Computed values

* Ag2 Cd1 S3 Se1 Si1 (Cm), holes in the valence band: r2SCAN+SOC (remark: The undoped crystal's own electrons and holes change the coefficient by 10 μV/K or more up to 10¹⁸ per cm³ at 900 K, and the second set's often at heavier doping and lower temperature too. Those values hang on the gap, and on giving electrons and holes the same relaxation time. r2SCAN usually makes a gap too narrow. HSE06 gives these bands a gap of 1.85 eV) Seebeck coefficient at room temperature and a carrier concentration of 1e+18 cm⁻³ 592 μV K⁻¹, Seebeck coefficient at room temperature and a carrier concentration of 1e+19 cm⁻³ 394 μV K⁻¹, Seebeck coefficient at room temperature and a carrier concentration of 1e+20 cm⁻³ 200 μV K⁻¹, Seebeck coefficient at room temperature and a carrier concentration of 1e+21 cm⁻³ 55 μV K⁻¹
* titanium cobalt arsenide (TiCoAs) (Pnma), holes in the valence band: r2SCAN+SOC (remark: The undoped crystal's own electrons and holes change the coefficient by 10 μV/K or more up to 10²¹ per cm³ at 300 K, up to 10²¹ at 600 K and up to 10²¹ at 900 K, and the second set's often at heavier doping and lower temperature too. Those values, of which some even have their sign reversed, hang on the overlap, and on giving electrons and holes the same relaxation time. r2SCAN can close a real gap. HSE06 gives these bands no gap) Seebeck coefficient at room temperature and a carrier concentration of 1e+18 cm⁻³ -4 μV K⁻¹, Seebeck coefficient at room temperature and a carrier concentration of 1e+19 cm⁻³ -3 μV K⁻¹, Seebeck coefficient at room temperature and a carrier concentration of 1e+20 cm⁻³ 6 μV K⁻¹, Seebeck coefficient at room temperature and a carrier concentration of 1e+21 cm⁻³ 54 μV K⁻¹
* tetradymite-type Sb2Te2Se (R-3m), conduction-band electrons: r2SCAN+SOC (remark: The undoped crystal's own electrons and holes change the coefficient by 10 μV/K or more up to 10¹⁸ per cm³ at 300 K, up to 10¹⁹ at 600 K and up to 10¹⁹ at 900 K, and the second set's often at heavier doping and lower temperature too. Those values hang on the gap, and on giving electrons and holes the same relaxation time. r2SCAN usually makes a gap too narrow. HSE06 gives these bands a gap of 0.03 eV) Seebeck coefficient at room temperature and a carrier concentration of 1e+18 cm⁻³ -214 μV K⁻¹, Seebeck coefficient at room temperature and a carrier concentration of 1e+19 cm⁻³ -120 μV K⁻¹, Seebeck coefficient at room temperature and a carrier concentration of 1e+20 cm⁻³ -57 μV K⁻¹
* calcium hafnium zirconium nitride (Ca3HfZr2N6) (C2/m), holes in the valence band: HSE06+SOC Seebeck coefficient at room temperature and a carrier concentration of 1e+18 cm⁻³ 431 μV K⁻¹, Seebeck coefficient at room temperature and a carrier concentration of 1e+19 cm⁻³ 247 μV K⁻¹, Seebeck coefficient at room temperature and a carrier concentration of 1e+20 cm⁻³ 107 μV K⁻¹, Seebeck coefficient at room temperature and a carrier concentration of 1e+21 cm⁻³ 35 μV K⁻¹
* Al2 Mg1 Se1 Te3 (P1), conduction-band electrons: HSE06+SOC Seebeck coefficient at room temperature and a carrier concentration of 1e+18 cm⁻³ -391 μV K⁻¹, Seebeck coefficient at room temperature and a carrier concentration of 1e+19 cm⁻³ -202 μV K⁻¹, Seebeck coefficient at room temperature and a carrier concentration of 1e+20 cm⁻³ -92 μV K⁻¹, Seebeck coefficient at room temperature and a carrier concentration of 1e+21 cm⁻³ -46 μV K⁻¹
* ordered Cd0.5Zn0.5Te (P-4m2), holes in the valence band: HSE06+SOC Seebeck coefficient at room temperature and a carrier concentration of 1e+18 cm⁻³ 404 μV K⁻¹, Seebeck coefficient at room temperature and a carrier concentration of 1e+19 cm⁻³ 231 μV K⁻¹, Seebeck coefficient at room temperature and a carrier concentration of 1e+20 cm⁻³ 106 μV K⁻¹, Seebeck coefficient at room temperature and a carrier concentration of 1e+21 cm⁻³ 28 μV K⁻¹
* B2 Ga2 O7 Sr1 (R32), conduction-band electrons: r2SCAN+SOC Seebeck coefficient at room temperature and a carrier concentration of 1e+18 cm⁻³ -417 μV K⁻¹, Seebeck coefficient at room temperature and a carrier concentration of 1e+19 cm⁻³ -225 μV K⁻¹, Seebeck coefficient at room temperature and a carrier concentration of 1e+20 cm⁻³ -75 μV K⁻¹
* silver titanium phosphate (AgTi2(PO4)3) (R-3c), conduction-band electrons: r2SCAN+SOC (remark: The electrons are so heavy that they may hop rather than move in bands, which the calculation assumes) Seebeck coefficient at room temperature and a carrier concentration of 1e+18 cm⁻³ -756 μV K⁻¹, Seebeck coefficient at room temperature and a carrier concentration of 1e+19 cm⁻³ -558 μV K⁻¹, Seebeck coefficient at room temperature and a carrier concentration of 1e+20 cm⁻³ -360 μV K⁻¹, Seebeck coefficient at room temperature and a carrier concentration of 1e+21 cm⁻³ -169 μV K⁻¹
* lead zinc fluoride (PbZnF6) (R-3), holes in the valence band: HSE06+SOC Seebeck coefficient at room temperature and a carrier concentration of 1e+18 cm⁻³ 760 μV K⁻¹, Seebeck coefficient at room temperature and a carrier concentration of 1e+19 cm⁻³ 561 μV K⁻¹, Seebeck coefficient at room temperature and a carrier concentration of 1e+20 cm⁻³ 363 μV K⁻¹, Seebeck coefficient at room temperature and a carrier concentration of 1e+21 cm⁻³ 165 μV K⁻¹
* LaY3O6 (Ia-3), holes: HSE06+SOC Seebeck coefficient at room temperature and a carrier concentration of 1e+18 cm⁻³ 710 μV K⁻¹, Seebeck coefficient at room temperature and a carrier concentration of 1e+19 cm⁻³ 512 μV K⁻¹, Seebeck coefficient at room temperature and a carrier concentration of 1e+20 cm⁻³ 314 μV K⁻¹, Seebeck coefficient at room temperature and a carrier concentration of 1e+21 cm⁻³ 126 μV K⁻¹
* beta-gallium monoselenide (P63/mmc), holes in the valence band: HSE06+SOC Seebeck coefficient at room temperature and a carrier concentration of 1e+18 cm⁻³ 431 μV K⁻¹, Seebeck coefficient at room temperature and a carrier concentration of 1e+19 cm⁻³ 238 μV K⁻¹, Seebeck coefficient at room temperature and a carrier concentration of 1e+20 cm⁻³ 84 μV K⁻¹, Seebeck coefficient at room temperature and a carrier concentration of 1e+21 cm⁻³ 6 μV K⁻¹
* SrSnSiO5 (C2/c), electrons: HSE06+SOC Seebeck coefficient at room temperature and a carrier concentration of 1e+18 cm⁻³ -384 μV K⁻¹, Seebeck coefficient at room temperature and a carrier concentration of 1e+19 cm⁻³ -195 μV K⁻¹, Seebeck coefficient at room temperature and a carrier concentration of 1e+20 cm⁻³ -59 μV K⁻¹
* tetragonal lead(II) tellurite, holes in the valence band: r2SCAN+SOC Seebeck coefficient at room temperature and a carrier concentration of 1e+18 cm⁻³ 711 μV K⁻¹, Seebeck coefficient at room temperature and a carrier concentration of 1e+19 cm⁻³ 513 μV K⁻¹, Seebeck coefficient at room temperature and a carrier concentration of 1e+20 cm⁻³ 318 μV K⁻¹, Seebeck coefficient at room temperature and a carrier concentration of 1e+21 cm⁻³ 146 μV K⁻¹
* SnTeSe4 (C2/m), holes: HSE06+SOC Seebeck coefficient at room temperature and a carrier concentration of 1e+18 cm⁻³ 482 μV K⁻¹, Seebeck coefficient at room temperature and a carrier concentration of 1e+19 cm⁻³ 288 μV K⁻¹, Seebeck coefficient at room temperature and a carrier concentration of 1e+20 cm⁻³ 134 μV K⁻¹, Seebeck coefficient at room temperature and a carrier concentration of 1e+21 cm⁻³ 47 μV K⁻¹
* lanthanum aluminum sulfide (La3AlS6) (Cmc21), holes in the valence band: HSE06+SOC Seebeck coefficient at room temperature and a carrier concentration of 1e+18 cm⁻³ 572 μV K⁻¹, Seebeck coefficient at room temperature and a carrier concentration of 1e+19 cm⁻³ 375 μV K⁻¹, Seebeck coefficient at room temperature and a carrier concentration of 1e+20 cm⁻³ 187 μV K⁻¹, Seebeck coefficient at room temperature and a carrier concentration of 1e+21 cm⁻³ 39 μV K⁻¹
* Ruddlesden–Popper Li2SrTa2O7 (I4/mmm), holes in the valence band: r2SCAN+SOC Seebeck coefficient at room temperature and a carrier concentration of 1e+18 cm⁻³ 656 μV K⁻¹, Seebeck coefficient at room temperature and a carrier concentration of 1e+19 cm⁻³ 459 μV K⁻¹, Seebeck coefficient at room temperature and a carrier concentration of 1e+20 cm⁻³ 271 μV K⁻¹, Seebeck coefficient at room temperature and a carrier concentration of 1e+21 cm⁻³ 137 μV K⁻¹
* CdSeO4 (Pmn21), electrons: r2SCAN+SOC Seebeck coefficient at room temperature and a carrier concentration of 1e+18 cm⁻³ -360 μV K⁻¹, Seebeck coefficient at room temperature and a carrier concentration of 1e+19 cm⁻³ -174 μV K⁻¹, Seebeck coefficient at room temperature and a carrier concentration of 1e+20 cm⁻³ -50 μV K⁻¹
* Al2 Se1 Si1 (I-42d), holes in the valence band: HSE06+SOC Seebeck coefficient at room temperature and a carrier concentration of 1e+18 cm⁻³ 614 μV K⁻¹, Seebeck coefficient at room temperature and a carrier concentration of 1e+19 cm⁻³ 417 μV K⁻¹, Seebeck coefficient at room temperature and a carrier concentration of 1e+20 cm⁻³ 228 μV K⁻¹, Seebeck coefficient at room temperature and a carrier concentration of 1e+21 cm⁻³ 81 μV K⁻¹
* barium vanadium selenide (Ba3V2Se8) (R-3m), holes in the valence band: HSE06+SOC Seebeck coefficient at room temperature and a carrier concentration of 1e+18 cm⁻³ 483 μV K⁻¹, Seebeck coefficient at room temperature and a carrier concentration of 1e+19 cm⁻³ 285 μV K⁻¹, Seebeck coefficient at room temperature and a carrier concentration of 1e+20 cm⁻³ 94 μV K⁻¹, Seebeck coefficient at room temperature and a carrier concentration of 1e+21 cm⁻³ 48 μV K⁻¹
* C6H8Cl2N2O2Zn (Pc), conduction-band electrons: r2SCAN+SOC (remark: The electrons are so heavy that they may hop rather than move in bands, which the calculation assumes) Seebeck coefficient at room temperature and a carrier concentration of 1e+18 cm⁻³ -719 μV K⁻¹, Seebeck coefficient at room temperature and a carrier concentration of 1e+19 cm⁻³ -521 μV K⁻¹, Seebeck coefficient at room temperature and a carrier concentration of 1e+20 cm⁻³ -322 μV K⁻¹, Seebeck coefficient at room temperature and a carrier concentration of 1e+21 cm⁻³ -124 μV K⁻¹
* pyrochlore yttrium zirconate, holes in the valence band: HSE06+SOC Seebeck coefficient at room temperature and a carrier concentration of 1e+18 cm⁻³ 724 μV K⁻¹, Seebeck coefficient at room temperature and a carrier concentration of 1e+19 cm⁻³ 526 μV K⁻¹, Seebeck coefficient at room temperature and a carrier concentration of 1e+20 cm⁻³ 330 μV K⁻¹, Seebeck coefficient at room temperature and a carrier concentration of 1e+21 cm⁻³ 154 μV K⁻¹
* Ba2Lu2O5 (P4/mmm), electrons: r2SCAN+SOC Seebeck coefficient at room temperature and a carrier concentration of 1e+18 cm⁻³ -446 μV K⁻¹, Seebeck coefficient at room temperature and a carrier concentration of 1e+19 cm⁻³ -253 μV K⁻¹, Seebeck coefficient at room temperature and a carrier concentration of 1e+20 cm⁻³ -92 μV K⁻¹, Seebeck coefficient at room temperature and a carrier concentration of 1e+21 cm⁻³ -22 μV K⁻¹
* bismuth tantalum oxide (Bi7Ta3O18) (P1), holes in the valence band: HSE06 (remark: The holes are so heavy that they may hop rather than move in bands, which the calculation assumes) Seebeck coefficient at room temperature and a carrier concentration of 1e+18 cm⁻³ 652 μV K⁻¹, Seebeck coefficient at room temperature and a carrier concentration of 1e+19 cm⁻³ 454 μV K⁻¹, Seebeck coefficient at room temperature and a carrier concentration of 1e+20 cm⁻³ 254 μV K⁻¹, Seebeck coefficient at room temperature and a carrier concentration of 1e+21 cm⁻³ 38 μV K⁻¹
* zinc indium tin oxide (ZnIn2SnO6) (R3), holes in the valence band: r2SCAN+SOC Seebeck coefficient at room temperature and a carrier concentration of 1e+18 cm⁻³ 766 μV K⁻¹, Seebeck coefficient at room temperature and a carrier concentration of 1e+19 cm⁻³ 568 μV K⁻¹, Seebeck coefficient at room temperature and a carrier concentration of 1e+20 cm⁻³ 371 μV K⁻¹, Seebeck coefficient at room temperature and a carrier concentration of 1e+21 cm⁻³ 188 μV K⁻¹